DFT results

rhombohedral Ba3Hf2NbO12Ta in R3m by HSE06 -> formation energy per atom -3.23 eV/atom